DFT results

TiAl (titanium aluminide) (P4/mmm), S trapped at a vacancy of Al, S coordination: 8 Ti + 4 Al, incl. E_f of the Al vacancy, μ_S from S2(g), μ_Al from elemental Al by RPBE on rescaled r2SCAN geometries (remark: not checked against measurements; run without spin, though r2SCAN would give the crystal moments) -> solution energy (without zero-point energy) -0.01 eV, solution energy (with zero-point energy from r2SCAN) -0.01 eV
Ru (ruthenium) (P63/mmc), N trapped at a vacancy, N coordinated by 3 Ru, vacancy formation energy included, N from NH3 releasing H2 by PBEsol on rescaled r2SCAN geometries (remark: not checked against measurements) -> solution energy (without zero-point energy) 4.57 eV, solution energy (with zero-point energy from r2SCAN) 4.15 eV
TaC (tantalum carbide) (Fm-3m), Ti_Ta center, element-rich limits at μi = μi(pure element) or where a vacancy formation energy reaches zero, other compounds neglected by RPBE on r2SCAN geometries (remark: not checked against measurements) -> solution energy (Ta-rich, Ti from bulk Ti) -1.82 eV, solution energy (C-rich, Ti from bulk Ti) -2.23 eV
amorphous Si2N2O, one He atom, at one cell's lowest site, centred 2.58 Å from the nearest atom of the undisturbed glass, closest contact He to O 2.60 Å by r2SCAN on r2SCAN+rVV10 geometries (remark: not checked against measurements; a learned potential made the glass) -> solution energy (from the free gas, negative if bound) 0.08 eV
interstitial Cu in organosilicate glass (SiCOH) where methyl groups number one-third of the Si atoms, q = +2, midgap Fermi level, mean over the most stable site in each supercell by DD-PBE0 on r2SCAN geometries (remark: not checked against measurements; the glass is a bond-switching model) -> solution energy (against a free Cu atom) 0.55 eV
Mo2N (dimolybdenum nitride) (I41/amd), Ta_Mo center, element-rich limits at μi = μi(pure element) or where a vacancy formation energy reaches zero, other compounds neglected by r²SCAN (remark: not checked against measurements; the host's order may not be its lowest; the perfect host can distort, which makes this less sure) -> solution energy (Mo-rich, Ta from bulk Ta) -1.53 eV, solution energy (N-rich, Ta from bulk Ta) -1.55 eV
Al3Sc (scandium trialuminide) (Pm-3m), Mn_Sc center, element-rich limits at μi = μi(pure element) or where a vacancy formation energy reaches zero, other compounds neglected by optB86b-vdW on r2SCAN geometries (remark: not checked against measurements) -> solution energy (Al-rich, Mn from bulk Mn) 0.17 eV, solution energy (Sc-rich, Mn from bulk Mn) 2.09 eV
amorphous hydrogenated silicon carbide (a-SiC:H) containing 42 at.% hydrogen (Si40C44H60 model), one He atom, lowest-energy site in one cell, centered 2.12 Å from the nearest atom of the pristine glass, shortest contact He–H 2.13 Å by r2SCAN on r2SCAN+rVV10 geometries (remark: not checked against measurements; the glass is a bond-switching model) -> solution energy (from the free gas, negative if bound) 0.08 eV
Al3Ru2 (I4/mmm), Cl trapped at a vacancy of Al, most favorable of the nonequivalent Al sites, Cl surrounded by 4 Ru and 5 Al, counting the cost of creating the vacancy, Cl supplied by HCl with H2 evolution, Al chemical potential from its elemental phase by PBEsol on rescaled r2SCAN geometries (remark: not checked against measurements) -> solution energy (without zero-point energy) 3.24 eV, solution energy (with zero-point energy from r2SCAN) 3.24 eV
Si40O40N18C10H14 model of amorphous SiOCN with 11 at.% hydrogen, one NO molecule, lowest-energy site in one cell, centered 2.69 Å from the nearest atom of the pristine glass, shortest contact N–H 2.44 Å by PBE0-D3(BJ) on r2SCAN+rVV10 geometries (remark: not checked against measurements; the glass is a bond-switching model; the search can miss sites where the gas takes an electron or reacts) -> solution energy (from the free gas, negative if bound) -0.32 eV
fluorinated silicate glass (SiOF) containing 7 at.% F (Si36F8O68 cell), one HF molecule, lowest-energy site in one cell, centered 2.61 Å from the nearest atom of the pristine glass, shortest contact H–O 1.71 Å by PBE0-D3(BJ) on r2SCAN+rVV10 geometries (remark: not checked against measurements; the glass is a bond-switching model) -> solution energy (from the free gas, negative if bound) -0.36 eV
RuSi (ruthenium monosilicide) (Pm-3m), Cl trapped at a vacancy of Si, Cl coordinated by 8 Ru and 6 Si, vacancy formation energy included, Cl from HCl releasing H2, removed Si referenced to elemental Si by r²SCAN (remark: not checked against measurements) -> solution energy (without zero-point energy) 5.13 eV, solution energy (with zero-point energy) 5.12 eV
interstitial Ru in amorphous Ta3N5, charge state 0, averaged over the lowest-energy site in each cell by r2SCAN+rVV10 on r2SCAN geometries (remark: not checked against measurements; a learned potential made the glass; charge or spin leaves the guest in some cells; the glass settled further in some cells) -> solution energy (against bulk Ru) 0.42 eV, solution energy (against a free Ru atom) -6.25 eV
a-SiOₓ (x = 1.5, Si44O66 model), one H2 molecule, lowest-energy site in one cell, centered 2.84 Å from the nearest atom of the pristine glass, shortest contact H–O 2.54 Å by rev-vdW-DF2 on r2SCAN+rVV10 geometries (remark: not checked against measurements; the glass is a bond-switching model) -> solution energy (from the free gas, negative if bound) -0.11 eV
interstitial Ru in amorphous WSi2, relaxed from the largest voids, site-averaged by PBEsol on r2SCAN geometries (remark: not checked against measurements; a learned potential made the glass) -> solution energy (against bulk Ru) -1.36 eV
compacted SiO2 glass, one CO molecule, lowest-energy site in one cell, centered 2.85 Å from the nearest atom of the pristine glass, shortest contact C–O 2.77 Å by r2SCAN on r2SCAN+rVV10 geometries (remark: not checked against measurements; the glass is a bond-switching model) -> solution energy (from the free gas, negative if bound) 0.07 eV